DFT results

Calculations on CrFeCo₄Al₂ (space group #166) with r²SCAN yield a mean screening shift of the Co 2p3/2 core level of -0.05 eV.